r²SCAN+D3(BJ) gives W2S3Se (R3m) (-3.6% biaxial strain in the (0001) plane, other dimensions held) an E(ε) − E(0) of 48.45 meV atom⁻¹ and a mean in-plane stress (negative in compression) of -12.51 GPa.